{"formula": "rhombohedral ordered Cd0.2Zn0.8S0.8Se0.2", "sg": "R3m", "xc": "r²SCAN", "lowest optical phonon frequency at Γ (imaginary shown as negative) [1/cm]": 33.03}
{"formula": "orthorhombic La4RuZn", "sg": "Cmmm", "xc": "PET-OMat-S (machine-learned potential)", "lowest optical phonon frequency at Γ (imaginary shown as negative) [1/cm]": -26.31}
{"formula": "Zn4CdS3Se2", "sg": "I4mm", "xc": "r²SCAN", "lowest optical phonon frequency at Γ (imaginary shown as negative) [1/cm]": -35.12}
{"formula": "tetragonal ordered Hf0.5Zr2.5Rh2Cu", "sg": "I4mm", "case": "+4.5% biaxial (110) strain at constant perpendicular cell length", "xc": "PET-OMat-S (machine-learned potential)", "lowest optical phonon frequency at Γ (imaginary shown as negative) [1/cm]": -49.74}